{"compound": "CdGa2SiP4", "space_group": "I-4", "system": "temperature: 300", "method": "Boltzmann equation in r2SCAN", "mean lattice thermal conductivity in r2SCAN at 300 K [W/(m K)]": 20.2, "lattice thermal conductivity in its worst direction at 300 K by the Boltzmann equation in r2SCAN [W/(m K)]": 17.80, "ratio of the best direction's lattice thermal conductivity to the worst's at 300 K by the Boltzmann equation in r2SCAN": 1.21, "mean width of the phonons, as a share of their frequency, at 300 K by the Boltzmann equation in r2SCAN [%]": 0.72, "share of the lattice thermal conductivity that is tunnelling between modes at 300 K by the Boltzmann equation in r2SCAN [%]": 0.35}
{"compound": "orthorhombic ZnGeN2", "space_group": "Pna21", "system": "temperature: 300", "method": "Boltzmann equation in r2SCAN", "mean lattice thermal conductivity in r2SCAN at 300 K [W/(m K)]": 64.4, "lattice thermal conductivity in its worst direction at 300 K by the Boltzmann equation in r2SCAN [W/(m K)]": 62.44, "ratio of the best direction's lattice thermal conductivity to the worst's at 300 K by the Boltzmann equation in r2SCAN": 1.09, "mean width of the phonons, as a share of their frequency, at 300 K by the Boltzmann equation in r2SCAN [%]": 0.72, "share of the lattice thermal conductivity that is tunnelling between modes at 300 K by the Boltzmann equation in r2SCAN [%]": 0.31}
{"compound": "Mg2Mn3O8", "space_group": "C2/m", "system": "temperature: 300", "method": "Boltzmann equation in r2SCAN", "remark": "without scattering by spins", "mean lattice thermal conductivity in r2SCAN at 300 K [W/(m K)]": 18.1, "lattice thermal conductivity in its worst direction at 300 K by the Boltzmann equation in r2SCAN [W/(m K)]": 12.18, "ratio of the best direction's lattice thermal conductivity to the worst's at 300 K by the Boltzmann equation in r2SCAN": 1.87}
{"compound": "NiPd3O8", "space_group": "R-3m", "system": "temperature: 300", "method": "Boltzmann equation in r2SCAN", "mean lattice thermal conductivity in r2SCAN at 300 K [W/(m K)]": 78.8, "lattice thermal conductivity in its worst direction at 300 K by the Boltzmann equation in r2SCAN [W/(m K)]": 76.82, "ratio of the best direction's lattice thermal conductivity to the worst's at 300 K by the Boltzmann equation in r2SCAN": 1.04, "mean width of the phonons, as a share of their frequency, at 300 K by the Boltzmann equation in r2SCAN [%]": 0.20, "share of the lattice thermal conductivity that is tunnelling between modes at 300 K by the Boltzmann equation in r2SCAN [%]": 0.00}
{"compound": "ZnGa2GeN4", "space_group": "I-42m", "system": "temperature: 300", "method": "Boltzmann equation in r2SCAN", "mean lattice thermal conductivity in r2SCAN at 300 K [W/(m K)]": 88.5, "lattice thermal conductivity in its worst direction at 300 K by the Boltzmann equation in r2SCAN [W/(m K)]": 86.88, "ratio of the best direction's lattice thermal conductivity to the worst's at 300 K by the Boltzmann equation in r2SCAN": 1.06, "mean width of the phonons, as a share of their frequency, at 300 K by the Boltzmann equation in r2SCAN [%]": 0.40, "share of the lattice thermal conductivity that is tunnelling between modes at 300 K by the Boltzmann equation in r2SCAN [%]": 0.00}
{"compound": "NiPtS2", "space_group": "Pmna", "system": "temperature: 300", "method": "Boltzmann equation in r2SCAN", "mean lattice thermal conductivity in r2SCAN at 300 K [W/(m K)]": 36.1, "lattice thermal conductivity in its worst direction at 300 K by the Boltzmann equation in r2SCAN [W/(m K)]": 32.52, "ratio of the best direction's lattice thermal conductivity to the worst's at 300 K by the Boltzmann equation in r2SCAN": 1.24, "mean width of the phonons, as a share of their frequency, at 300 K by the Boltzmann equation in r2SCAN [%]": 0.37, "share of the lattice thermal conductivity that is tunnelling between modes at 300 K by the Boltzmann equation in r2SCAN [%]": 0.25}
{"compound": "ZnBe4Te5", "space_group": "I-4m2", "system": "temperature: 300", "method": "Boltzmann equation in r2SCAN", "mean lattice thermal conductivity in r2SCAN at 300 K [W/(m K)]": 24.2, "lattice thermal conductivity in its worst direction at 300 K by the Boltzmann equation in r2SCAN [W/(m K)]": 14.13, "ratio of the best direction's lattice thermal conductivity to the worst's at 300 K by the Boltzmann equation in r2SCAN": 2.07, "mean width of the phonons, as a share of their frequency, at 300 K by the Boltzmann equation in r2SCAN [%]": 0.44, "share of the lattice thermal conductivity that is tunnelling between modes at 300 K by the Boltzmann equation in r2SCAN [%]": 0.40}
{"compound": "ZnBe2S3", "space_group": "Imm2", "system": "temperature: 300", "method": "Boltzmann equation in r2SCAN", "mean lattice thermal conductivity in r2SCAN at 300 K [W/(m K)]": 29.3, "lattice thermal conductivity in its worst direction at 300 K by the Boltzmann equation in r2SCAN [W/(m K)]": 25.88, "ratio of the best direction's lattice thermal conductivity to the worst's at 300 K by the Boltzmann equation in r2SCAN": 1.36, "mean width of the phonons, as a share of their frequency, at 300 K by the Boltzmann equation in r2SCAN [%]": 0.60, "share of the lattice thermal conductivity that is tunnelling between modes at 300 K by the Boltzmann equation in r2SCAN [%]": 0.39}
{"compound": "Be2TeSe", "space_group": "I-42d", "system": "temperature: 300", "method": "Boltzmann equation in r2SCAN", "mean lattice thermal conductivity in r2SCAN at 300 K [W/(m K)]": 42.4, "lattice thermal conductivity in its worst direction at 300 K by the Boltzmann equation in r2SCAN [W/(m K)]": 41.85, "ratio of the best direction's lattice thermal conductivity to the worst's at 300 K by the Boltzmann equation in r2SCAN": 1.04, "mean width of the phonons, as a share of their frequency, at 300 K by the Boltzmann equation in r2SCAN [%]": 0.28, "share of the lattice thermal conductivity that is tunnelling between modes at 300 K by the Boltzmann equation in r2SCAN [%]": 0.43}
{"compound": "AcAlO3", "space_group": "Pm-3m", "system": "temperature: 300", "method": "Boltzmann equation in r2SCAN", "mean lattice thermal conductivity in r2SCAN at 300 K [W/(m K)]": 15.8, "lattice thermal conductivity in its worst direction at 300 K by the Boltzmann equation in r2SCAN [W/(m K)]": 15.80, "ratio of the best direction's lattice thermal conductivity to the worst's at 300 K by the Boltzmann equation in r2SCAN": 1.00, "mean width of the phonons, as a share of their frequency, in r2SCAN at 300 K [%]": 1.5, "share of the lattice thermal conductivity that is tunnelling between modes at 300 K by the Boltzmann equation in r2SCAN [%]": 2.56}
{"compound": "La2RhIrO6", "space_group": "C2/m", "system": "temperature: 300", "method": "Boltzmann equation in r2SCAN", "mean lattice thermal conductivity in r2SCAN at 300 K [W/(m K)]": 18.1, "lattice thermal conductivity in its worst direction at 300 K by the Boltzmann equation in r2SCAN [W/(m K)]": 12.32, "ratio of the best direction's lattice thermal conductivity to the worst's at 300 K by the Boltzmann equation in r2SCAN": 2.16, "mean width of the phonons, as a share of their frequency, at 300 K by the Boltzmann equation in r2SCAN [%]": 1.02, "share of the lattice thermal conductivity that is tunnelling between modes at 300 K by the Boltzmann equation in r2SCAN [%]": 1.35}
{"compound": "Ta9Os8AuSn3Sb6", "space_group": "P31m", "system": "temperature: 300", "method": "Boltzmann equation in r2SCAN", "mean lattice thermal conductivity in r2SCAN at 300 K [W/(m K)]": 13.5, "lattice thermal conductivity in its worst direction at 300 K by the Boltzmann equation in r2SCAN [W/(m K)]": 13.40, "ratio of the best direction's lattice thermal conductivity to the worst's at 300 K by the Boltzmann equation in r2SCAN": 1.02, "mean width of the phonons, as a share of their frequency, at 300 K by the Boltzmann equation in r2SCAN [%]": 0.30}